DFT results

Nb11W2InSe2 (P4/mmm); DFT-r2SCAN; magnetic moment: 0.0 μB per atom
CrB-type YSi (Cmcm); DFT-PBEsol; magnetic moment: 0.0 μB per atom